Computed values

We ran scalar-relativistic r²SCAN on an isolated He⁰–Sn⁰ atom pair (most stable electronic state found within the spin-unrestricted approach) and found that its expectation value of the total spin-squared operator S² at r = 0.8 Å is 2.01, its expectation value of the total spin-squared operator S² at r = 0.9 Å is 2.01, its expectation value of the total spin-squared operator S² at r = 1 Å is 2.01, its expectation value of the total spin-squared operator S² at r = 1.1 Å is 2.01, its expectation value of the total spin-squared operator S² at r = 1.2 Å is 2.01 and its expectation value of the total spin-squared operator S² at r = 1.3 Å is 2.01.